decomposition of adsorbed Ru(CH$_{3}$)(CO)$_{2}$ to adsorbed Ru(CO)$_{2}$ and adsorbed CH$_{3}$ on the Ru(0001) surface by harmonic transition-state theory on optB88-vdW//rev-vdW-DF2 (remark: the same calculation in rev-vdW-DF2 missed its lab check on barriers; a ligand is bound by another atom than usual) → log10 of the forward rate constant in s⁻¹ (200 °C) 8.4, log10 of the forward rate constant in s⁻¹ (300 °C) 9.0, log10 of the backward rate constant in s⁻¹ (300 °C, per site at unit coverages) 7.0
monoclinic HfO2 [P21/c], C on O's site next to interstitial Cu, charge 0, spin 1/2, on the O site with 4 Hf at a mean 2.20 Å, about C1 symmetry, nucleus: O with 1 Cu at 1.98 Å and 3 Hf at 2.11 to 2.20 Å, 3.04 Å from the atom with the most spin by HSE06 hybrid DFT → net p spin on the atom (in its PAW sphere) 0.017 electrons
reaction SiH$_{3}$CH$_{3}$* → CH$_{3}$* + SiH$_{3}$* on Co/Si-terminated CoSi(100) precovered with 4.3 PF$_{3}$ per nm², 1.17 nm² cell by optB88-vdW//rev-vdW-DF2 (remark: the same calculation in rev-vdW-DF2 missed its lab check on clean surfaces' barriers; the clean surface's value is doubtful) → energy of the transition state less that on the clean surface, both relative to the gas 0.59 eV
Si$_{2}$H$_{6}$* → SiH$_{3}$SiH$_{2}$* + H* on Cl-precovered, Si-terminated tetragonal MoSi$_{2}$(112) (8.1 Cl/nm²), 1.24 nm² cell by harmonic transition-state theory on RPBE//rev-vdW-DF2 (remark: the surface itself rearranges; the layer has a lower arrangement that the search missed; the saddle has no imaginary mode on a rigid slab; the layer rearranges into a higher form than its reference, and a lower one may exist; may include a further rebuilding of the surface; the reactant is unbound in this method, so this means little) → log10 of the forward rate constant in s⁻¹ (200 °C) -2.7, log10 of the forward rate constant in s⁻¹ (300 °C) -0.4, log10 of the forward rate constant in s⁻¹ (400 °C) 1.3
alpha-aluminium oxide [R$\bar{3}$c, rhombohedral], magnesium–magnesium defect pair ($\mathrm{Mg_{Al}}$–$\mathrm{Mg_{Al}}$), charge 0, spin 1, about Ci symmetry, nucleus: O with 3 Al at 1.82 to 1.94 Å and 1 Mg at 1.94 Å, 2.86 Å from the atom with the most spin, mean of 2 alike by HSE06 hybrid DFT → net p spin on the atom (in its PAW sphere) 0.028 electrons
α-quartz SiO2(0001) with 9.7 F per nm², after replacing 0.7 O per nm² by 2 F each, 1.44 nm² cell by r²SCAN+rVV10 → highest occupied level of the slab's upper half (relative to vacuum) -9.58 eV, lowest unoccupied level of the slab's upper half (relative to vacuum) -2.06 eV
non-crystalline Ga$_{2}$O$_{3}$, Ga atom (bonded to 5 O; 2.83 Å from the defect) at interstitial H (charge -1; as H on metal; nearest metals Ga at 1.6 Å, Ga at 1.8 Å, Ga at 2.8 Å, Ga at 2.8 Å and Ga at 3.0 Å) by r2SCAN meta-GGA (remark: not checked against measurements; a learned potential made the glass; usually not the lowest form at this charge; includes a lasting rearrangement of the glass; without the cell's charged background, about 0.2 eV higher per unit of positive charge; with the core hole its sign may differ) → initial-state Ga 1s binding-energy shift (relative to its element's mean in the defect-free film) 0.21 eV, initial-state Ga 1s binding-energy shift (relative to the same atom without the defect) 0.10 eV
bare Cu(111), O atom (bonded to C and Si, and to Cu of the surface) of intact adsorbed Si(OEt)4, coverage 0.67 per nm² by RPBE ΔSCF on r²SCAN+rVV10 geometries (remark: its lab check passed, but had no case like this) → core-level O 1s binding energy (from the Fermi level, calibrated to one measured line) 532.63 eV
surface step HCOOH* → HCO* + OH* on Rh (111) precovered by 1.3 (Cp) per nm², 1.57 nm² cell by optB88-vdW//rev-vdW-DF2 (remark: the same calculation in rev-vdW-DF2 missed its lab check on clean surfaces' barriers; the clean surface's cell may differ in width) → energy of the transition state less that on the clean surface, both relative to the gas -0.20 eV
rhombohedral barium titanium oxide, phosphorus substitutional on oxygen by DD-RSH-CAM (remark: this charge state isn't settled) → distance from the P atom to its nearest neighbour, Ti (charge -1) 2.24 Å, displacement of the P atom from the lattice site (charge -1) 0.07 Å
initially bare AlN(10-10), after adsorbing 8.6 Cl per nm², reaction Cl(g) → Cl(surface), 0.93 nm² cell by RPBE//r²SCAN+rVV10 (remark: not checked against measurements; a rebuilt layer, which a real surface needn't reach) → mean reaction energy (from zero up to this coverage) -2.75 eV
amorphous InGaO_x (In/Ga = 1/2), O atom (bonded to 2 In and 1 Ga; 2.91 Å from the defect) at interstitial H (charge -1; as a hydroxyl; nearest metals Ga at 2.5 Å, Ga at 2.6 Å, In at 2.7 Å, In at 3.2 Å and Ga at 3.2 Å) by HSE06 on r²SCAN geometries (remark: such values missed their lab check; a learned potential made the glass; metals trap two of the electrons, and in HSE06 such forms are almost never as stable as charge +1) → quadrupole coupling C_Q of ¹⁷O 6.22 MHz
amorphous Ga-Zn oxide (Ga:Zn = 1:2), Ga atom (neighbours O at 1.82, 1.83 and 1.85 Å; H at 1.71 Å; nearest metal Zn at 3.07 Å; 1.71 Å from the defect) at an O vacancy holding one H (charge +1; as H on metal; the missing O was bonded to 3 Ga; nearest metals Ga at 1.8 Å, Ga at 1.9 Å, Ga at 2.5 Å, Zn at 3.4 Å and Zn at 3.6 Å) by HSE06 ΔSCF on r²SCAN geometries (remark: not checked against measurements; a learned potential made the glass; includes a lasting rearrangement of the glass; without the cell's charged background, about 0.2 eV higher per unit of positive charge) → core-level Ga 2p binding-energy shift (relative to its element's mean in the defect-free film) 0.68 eV
hexagonal boron nitride, beryllium–vacancy defect pair ($\mathrm{Be_{B}}$–$\mathrm{Vac_{N}}$), at the measured lattice, charge 0 by r2SCAN meta-GGA (remark: such values missed their lab check, which had only other elements) → initial-state B 1s binding-energy shift from the perfect crystal (mean over 2 atoms 1.8 Å from the defect's centre) 1.21 eV, initial-state B 1s binding-energy shift from the perfect crystal (mean over 2 atoms 2.6 Å from the defect's centre) -0.47 eV, initial-state B 1s binding-energy shift from the perfect crystal (mean over 2 atoms 3.2 Å from the defect's centre) -0.49 eV, initial-state B 1s binding-energy shift from the perfect crystal (one atom 3.6 Å from the defect's centre) 0.23 eV
4H-carborundum [P6$_{3}$mc, hexagonal], arsenic–magnesium defect pair ($\mathrm{As_{Si}}$–$\mathrm{Mg_{Si}}$), 4H polytype, charge 0, spin 1/2, on the quasi-cubic site of Si and the quasi-cubic site of Si, about C1 symmetry, nucleus: Si with 4 C at 1.85 to 1.89 Å, 1.85 Å from the atom with the most spin, the lower in isotropic coupling's size of 2 such by HSE06 hybrid DFT (remark: the isotropic part lacks core polarization) → principal ²⁹Si hyperfine value (smallest in size) 29.1 MHz, principal ²⁹Si hyperfine value (middle in size) 29.6 MHz, principal ²⁹Si hyperfine value (largest in size) 31.2 MHz
solid Os(C8H10O)(acac)2 (C8H10O has SMILES C1=CC2CC=CC(C1)O2), molecular crystal, space group P-1, 2 formula units per primitive cell, hypothetical packing copied from the Ru analogue by r²SCAN-D4//rev-vdW-DF2 (remark: the same calculation in rev-vdW-DF2 missed its lab check on differences between like compounds) → static sublimation energy (no vibrations) 134.3 kJ/mol, sublimation enthalpy at 298 K 128.1 kJ/mol, D4 dispersion part of the static sublimation energy 86.7 kJ/mol
gaseous VO2, name: vanadium dioxide by binary-encounter-Bethe (BEB) theory on G0W0 levels//ωB97X-D3(BJ) (remark: not checked against measurements) → total electron-impact ionization cross section at 70 eV 7.35 Å², total electron-impact ionization cross section at 100 eV 7.48 Å², total electron-impact ionization cross section at 200 eV 6.45 Å², total electron-impact ionization cross section at 500 eV 4.08 Å², total electron-impact ionization cross section at 1000 eV 2.55 Å²
reaction of HfCl* with H* forming Hf* and HCl* on Hf/N-terminated HfN(100) by harmonic transition-state theory on r²SCAN+rVV10//rev-vdW-DF2 (remark: the same calculation in rev-vdW-DF2 missed its lab check on barriers; freeing the products takes more than this barrier; a lower minimum lies just before the saddle; only an estimate, as no saddle converged; a reactant or product has no intact minimum) → log10 of the forward rate constant in s⁻¹ (200 °C, per site at unit coverages) -24.6, log10 of the forward rate constant in s⁻¹ (300 °C, per site at unit coverages) -17.6, log10 of the forward rate constant in s⁻¹ (400 °C, per site at unit coverages) -12.7
glassy ZnSnO$_{3}$, reaction Sn-O + NH3 → Sn-NH2 + H-O of one molecule with one Sn-O bond, at one 2.03 Å bond picked as typical, with the attacked Sn bonded to 6 O, and the leaving O to 1 Zn and 2 Sn at angles of 106° and 128° to the bond by rev-vdW-DF2 on r²SCAN+rVV10 geometries (remark: barely checked against measurements; a learned potential made the glass; other bonds change too; probably about 0.2 eV too low, to judge by coupled cluster on molecules; the search is unsure in glasses with a metal; the energy may include a settling of the glass; a higher saddle may lie on the way) → transition-state energy (relative to the free gas and the empty glass) 2.66 eV
tungsten at the coincidence interface joining Ir(111) to bcc Ta(110), one solute atom per 0.77 nm², matched at 6:5 surface cells, rotated by 19.5°, Ta strained by 0.8% and -1.3% by RPBE (remark: the same calculation in r2SCAN missed its lab check; an idealized interface, with no sites tried inside the Ta; the conductor would break within itself first) → Rice-Wang change in the work of separation per solute atom (negative if embrittling) (solute on the Ta fracture surface) 2.75 eV
six-coordinate site of α-AlF$_{3}$(01$\bar{1}$2), reaction Al(CH3)2* + F* + CH4(g) → Al(CH3)3* + HF(g) at a top Al atom (originally bonded to 6 F), 1.92 nm² cell by rev-vdW-DF2//r²SCAN+rVV10 (remark: not checked against measurements) → reaction energy of the ligand's uptake 2.62 eV
formation of adsorbed acetylacetone (Hacac) from Mo(acac)* and H* on molybdenum (111), leaving Mo*, Hacac: acetylacetone (enol), acac: acetylacetonate by optB88-vdW//rev-vdW-DF2 (remark: this method puts whole depositions too far uphill) → reaction energy (each species adsorbed separately) 0.97 eV
lanthanum- and scandium-doped Pca2_1 ZrO$_{2}$ with the two dopants on 3.12% and 3.12% of the cation sites respectively and 1.56% of the O sites vacant for charge compensation, stress-free, one quasi-random Zr30LaScO63 cell, uniform polarization reversal with the polar and spacer layers swapping roles by r2SCAN meta-GGA (remark: not checked against measurements) → switching barrier 38.0 meV per formula unit, energy of the reversed state relative to the start, with the dopants left in place 15.6 meV per formula unit, spontaneous polarization (half the charge switched along c) 46.0 μC/cm²
a shorted capacitor of tetragonal (P42/nmc) HfO2 (100) between Ir(110) electrodes, 8 cation planes thick, clamped to the polar phase's lattice, pseudocubic indices, fourfold axis in the plane along the polar phase's long axis, fcc Ir strained to fit the film, abrupt single-domain model, at the narrower of its two interfaces by r²SCAN+rVV10 (remark: not checked against measurements; the film reconstructed here) → distance from the film's outermost cations to the electrode's first plane 2.71 Å, buckling of the electrode's first plane 0.31 Å, Bader charge of the nearer half of the electrode -0.06 e/nm², mean Bader charge of the film's outermost O -1.18 e, greatest height of the film's O beyond its outermost cations 1.00 Å